DFT results

With r²SCAN+rVV10//rev-vdW-DF2, we obtain for the reaction HI* → H* + I* on Rh(111) precovered with 1.9 (EtCp) per nm² (supercell area of 1.57 nm²) (remark: the same calculation in rev-vdW-DF2 missed its lab check on clean surfaces' barriers; any barrier to entering the layer is left out; the saddle is mainly another motion than the bond's breaking; the slab's lower magnetic state isn't used) an energy of the transition state relative to the gas-phase reactant of -0.57 eV.
Calculations on the elementary step HCOOH* → HCO* + OH* on the Mo(110) surface precovered by acetylacetonate (2.3 per nm²) (1.75 nm² cell, acac: acetylacetonate) with rev-vdW-DF2 (remark: this method missed its lab check on clean surfaces' barriers; the layer has a lower arrangement that the search missed; any barrier to entering the layer is left out) yield an energy of the transition state relative to the gas-phase reactant of -0.57 eV.
With optB88-vdW//rev-vdW-DF2, we obtain for the conversion of adsorbed H₂O to adsorbed OH plus adsorbed hydrogen on Ru(0001) covered beforehand by 1.3 hfac per nm² (1.59 nm² cell, hfac: hexafluoroacetylacetonate) (remark: the same calculation in rev-vdW-DF2 missed its lab check on clean surfaces' barriers; the barrier may be too high, as the path starts above the reactants' lowest state; any barrier to entering the layer is left out) an energy of the transition state relative to the gas-phase reactant of 0.19 eV.
With optB88-vdW//rev-vdW-DF2, we obtain for the reaction Ir(C2H4)2(Cp)* → Ir(C2H4)(Cp)* + C2H4* on Ir(111) precovered with 7.4 O per nm² (supercell area of 1.61 nm²) (remark: the same calculation in rev-vdW-DF2 missed its lab check on clean surfaces' barriers; the barrier may be far too high, as the path may not begin at the reactant's lowest pose; any barrier to entering the layer is left out; DFT didn't follow the whole path) an energy of the transition state relative to the gas-phase reactant of -0.40 eV.